## bare W(110), reaction MoCl5 → MoCl4* + Cl* at a full inhibitor layer of 1,2-ethanedithiol (bound by ethanedithiol → C2H5S2* + ½ H2; 3.4 per nm²), less one molecule per cell,, 1.48 nm² cell
optB88-vdW//r²SCAN+rVV10 results
remark: not checked against measurements; other bonds change too; the inhibitors move aside, over an unknown barrier
reaction energy (from the separated reactants to the adsorbed products): -5.56 eV

## pristine (100) surface of TiN, reaction Mo(cht)(CO)3 → Mo(cht)(CO)2* + CO* (and then CO leaves to the gas; Mo(cht)(CO)3 = tricarbonyl(cycloheptatriene)molybdenum) at a full inhibitor layer of ethanol (bound by EtOH → C2H5O* + ½ H2; 6.7 per nm²), 1.78 nm² surface unit cell, gas-phase pressure of 10 Pa
transition-state theory on optB88-vdW//r²SCAN+rVV10 results
remark: not checked against measurements; a higher saddle may lie on the way; from a constrained structure, not a true saddle; with estimated vibrations
log10 of the reverse rate constant in s⁻¹ (250 °C): 6.1
log10 of the reaction probability per collision (250 °C): -24.3